Calculated properties

[r2SCAN+rVV10] a-InGaZnO₄, reaction In-O + NH3 → In-NH2 + H-O of one molecule with one In-O bond, at one 2.09 Å bond picked for a low transition state, with the attacked In bonded to 5 O, and the leaving O to 1 Zn and 2 In at angles of 93° and 132° to the bond, at the transition state (remark: a learned potential made the glass; other bonds change too; a higher saddle may lie on the way): distance from the attacked In to the leaving O = 4.36 Å, distance from the attacked In to the molecule's N = 2.07 Å, distance from the molecule's N to the transferred H = 1.33 Å, distance from the leaving O to the transferred H = 1.14 Å